Experimentally, unstrained BaO2 (I4/mmm) has a refractive index of 1.85 (at 589 nm, greatest principal value).
Q: What does DFT-PBEsol give for orthorhombic BaO2 (space group Cmcm) (-3.6% strain applied along the [010] axis)?
A: The lowest zone-center optical phonon frequency (negative if imaginary) is 92.38 cm⁻¹, the mean electronic dielectric constant ε∞ is 3.235 and the polarization-averaged long-wavelength refractive index is 1.799.